DFT results

Nb3Ti2Mo2 (R-3m) by r2SCAN -> electronic density of states near the Fermi level (within about 0.4 eV) 1.122 states/eV per atom
TaN (P63/mmc, no. 194) by r2SCAN+rVV10 -> electronic density of states near the Fermi level (within about 0.4 eV) 0.162 states/eV per atom